Compound, Symmetry, Case, Theory, Result
Ba2Al2Se5, Aea2, -, r²SCAN, calculated band-gap energy 2.87 eV
Be3In2O4, Pca21, -, r²SCAN, average volume per atom 10.8 Å^3/atom
Mg3TiSe5, P21/m, -, r2SCAN+rVV10, ρ_calc 4.45 g/cm3; formation energy ΔEcp relative to the most competing phases 58 meV atom⁻¹; atomisation energy per atom 4.01 eV/atom
cubic La3Ir3O11 (lanthanum iridium oxide), "Pn-3, #201", -, r²SCAN, ΔEf -2.21 eV/atom
SrB2O3(OH)2, P31m, -, r2SCAN+rVV10, ΔEf -2.23 eV/atom
orthorhombic Li2MnN2 (lithium manganese nitride), "Ibam, #72", -, r²SCAN, ρ_calc 3.21 g/cm3; formation energy ΔEcp relative to the most competing phases -7 meV atom⁻¹
antifluorite Rb2Te, "Fm-3m, #225", (110)-oriented surface, r2SCAN+rVV10, specific surface energy 0.24 J/m2
V3Cr3Ge2, R3m, -, r²SCAN, maximum on-site magnetic moment 2.45 μ_B; Js 0.73 T; abs(P(EF)) 48 %
monoclinic F5 Fe3 O2, "P2_1/c, #14", -, HSE06, calculated band-gap energy 3.98 eV
monoclinic C3 Nb3 Sb1, "Cm, #8", -, r²SCAN, net spin moment 0.00 Bohr magnetons per atom
rhombohedral NiAlSb (nickel aluminum antimonide), "R-3m, #166", -, r2SCAN+rVV10, ρ_calc 6.54 g/cm3; formation energy ΔEcp relative to the most competing phases 143 meV atom⁻¹; atomisation energy per atom 4.12 eV/atom; DOS(EF) 0.40 per eV per atom
hexagonal Mn2Al5 intermetallic, "P6_3/mmc, #194", (21-30)-oriented surface, r²SCAN, specific surface energy 1.59 J/m2
orthorhombic Zr5TiN2 (zirconium titanium nitride), "Pmma, #51", NM calculation, r²SCAN, ΔEf -1.05 eV/atom
CrFeAl10, P312, -, r²SCAN, maximum on-site magnetic moment 2.26 μ_B; Js 0.00 T; abs(P(EF)) 0.00 %; energy of the lowest non-ferromagnetic order relative to the ferromagnetic state -84 meV per magnetic atom
monoclinic SrCoSc2S6 (strontium cobalt scandium sulfide), "Cm, #8", -, r²SCAN, ΔEf -1.68 eV/atom
monoclinic Ge1 Ni3 O5, "P2_1, #4", -, r2SCAN+U, "calculated smallest direct band-gap energy Eg,dir 1.97 eV"